DFT results

Task: estimate the PET-OMat-S+D3(BJ) (machine-learned potential) result for Hf2 S8 Ti1 Zr1 (space group P2/m, no. 10) (+3% uniaxial strain parallel to [010]).
Answer: lowest optical phonon at the zone centre (negative if imaginary) -68.78 cm⁻¹

Task: estimate the DFT (LDA) result for TiSi (space group Cmmm) (-1% uniaxial strain along [100]).
Answer: lowest optical phonon at the zone centre (negative if imaginary) 128.9 cm⁻¹

Q: What does SevenNet-l3i5 (machine-learned potential) give for Al2 B2 O7 Pb1 (space group R32, no. 155)?
A: The lowest optical phonon at the zone centre (negative if imaginary) is 49.08 cm⁻¹.

Task: estimate the PET-OMAD-S (machine-learned potential) result for Ag1 N2 Ta1 (space group R$\bar{3}$m, no. 166).
Answer: lowest optical phonon at the zone centre (negative if imaginary) -126.4 cm⁻¹

Q: What does DFT-PBEsol give for Al3 Cd1 (space group P$\bar{6}$m2, no. 187)?
A: The lowest optical phonon at the zone centre (negative if imaginary) is 57.76 cm⁻¹.

Q: What does PET-OMat-S (machine-learned potential) give for hexagonal indium(III) nitride (+3% uniaxial strain parallel to [0001])?
A: The lowest optical phonon at the zone centre (negative if imaginary) is 83.59 cm⁻¹.

Q: What does DFT-PBEsol give for Al1 In1 N4 Sc2 (space group Pmmm, no. 47) (at a pressure of 10 GPa)?
A: The lowest optical phonon at the zone centre (negative if imaginary) is 128.2 cm⁻¹.

Q: What does EAM (force field) give for Ag1 Co7 Ta4 (space group C2/m, no. 12)?
A: The lowest optical phonon at the zone centre (negative if imaginary) is -66.14 cm⁻¹.

Q: What does MACE-MPA-0 (machine-learned potential) give for P2 Te3 Y4 (space group P$\bar{6}$m2, no. 187)?
A: The lowest optical phonon at the zone centre (negative if imaginary) is -67.25 cm⁻¹.

Task: estimate the MACE-MPA-0 (machine-learned potential) result for Ca1 Se2 Sn1 (space group R$\bar{3}$m, no. 166).
Answer: lowest optical phonon at the zone centre (negative if imaginary) 48.45 cm⁻¹

Q: What does RPBE give for Ge5 Si1 (space group Imm2, no. 44)?
A: The lowest optical phonon at the zone centre (negative if imaginary) is 77.38 cm⁻¹.

Task: estimate the PET-OMAD-S (machine-learned potential) result for Ge1 O4 Sn1 (space group P$\bar{4}$m2, no. 115) (at the lattice parameters of HfSnO$_{4}$).
Answer: lowest optical phonon at the zone centre (negative if imaginary) -62.79 cm⁻¹

Q: What does DFT-PBEsol give for cesium hexafluorohafnate (space group Fm$\bar{3}$m, no. 225) (at a pressure of 5 GPa)?
A: The lowest optical phonon at the zone centre (negative if imaginary) is 83.47 cm⁻¹, the mean electronic relative permittivity is 2.429, the long-wavelength refractive index (mean over directions) is 1.559 and the birefringence (extraordinary less ordinary index) is 0.000.

Q: What does DFT (LDA) give for a sheet of GaBCO (on the lattice of AlBCO)?
A: The lowest optical phonon at the zone centre (negative if imaginary) is 123.0 cm⁻¹.

Q: What does DFT-r2SCAN give for Ga1 In1 N2 (space group P3m1, no. 156) ((0001) plane strained biaxially by -1.5%)?
A: The lowest optical phonon at the zone centre (negative if imaginary) is 102.0 cm⁻¹.

Q: What does SevenNet-0 (machine-learned potential) give for Al1 C1 Hf3 (space group Pm$\bar{3}$m, no. 221)?
A: The lowest optical phonon at the zone centre (negative if imaginary) is 70.10 cm⁻¹.

Q: What does DFT-PBE give for Al4 Mg1 O8 Zn1 (space group F$\bar{4}$3m, no. 216)?
A: The lowest optical phonon at the zone centre (negative if imaginary) is 197.8 cm⁻¹ and the mean electronic relative permittivity is 3.263.

Task: estimate the DFT-PBEsol result for B2 ScAl (space group Pm$\bar{3}$m, no. 221) ((111) plane strained biaxially by +4.5%).
Answer: lowest optical phonon at the zone centre (negative if imaginary) 234.9 cm⁻¹

Q: What does DFT-r2SCAN give for cadmium chromium sulfide thiospinel ((001) plane strained biaxially by +0.5%)?
A: The lowest optical phonon at the zone centre (negative if imaginary) is 94.68 cm⁻¹.

Q: What does SevenNet-0 (machine-learned potential) give for Cd2Ge2N3I3 (space group R3)?
A: The lowest optical phonon at the zone centre (negative if imaginary) is -43.62 cm⁻¹.

Q: What does PET-OMat-S (machine-learned potential) give for Al3 N6 Sc2 Y1 (space group Cm, no. 8)?
A: The lowest optical phonon at the zone centre (negative if imaginary) is 108.2 cm⁻¹.

Task: estimate the PET-OMat-S (machine-learned potential) result for Co1 Ge2 Pd3 Si2 (space group Pm, no. 6).
Answer: lowest optical phonon at the zone centre (negative if imaginary) 93.41 cm⁻¹

Task: estimate the PBEsol+D3(BJ) result for As1 K1 Mg1 (space group P4/nmm, no. 129) (at the lattice parameters of KMgSb).
Answer: lowest optical phonon at the zone centre (negative if imaginary) 88.57 cm⁻¹

Task: estimate the rigid-ion Morse (force field) result for Mg1 O3 Zn2 (space group P3m1, no. 156) ((0001) plane strained biaxially by -0.75%).
Answer: lowest optical phonon at the zone centre (negative if imaginary) 78.42 cm⁻¹